With r²SCAN on HSE06 geometries, we obtain for S on N's site next to Zr on Al's site in wurtzite AlN (P63mc) (charge 0, spin 1, about C3v symmetry, nucleus: N with 4 Al at 1.92 to 1.96 Å and 1 Zr at 2.46 Å, 2.46 Å from the atom with the most spin) (remark: in a test radical the isotropic part was over 25% off the all-electron value) an isotropic ¹⁴N hfcc of 0.19 MHz and an axial part b of the ¹⁴N hyperfine interaction (A∥ = a_iso + 2b) of -0.63 MHz.